PET-MAD-S 1.6+D3(BJ) (machine-learned potential) gives monoclinic AgBi2I8Li (C2/m, monoclinic) (remark: doubtful: the cell and its end members may not have kept one structure) a ΔH_mix relative to AgBiI4 (Imma) and LiBiI4 (Imma) of -1.977 meV atom⁻¹.